Calculated properties

Calculations on SrCdAsI in No. 166 with HSE12 yield a mean electron effective mass of 0.17 electron masses.
With DFT-r2SCAN, we obtain for La at the Ta position (LaTa) in TaCo2Al in No. 225 (on 1 of 8 sublattice sites) a substitution energy of 3.01 eV.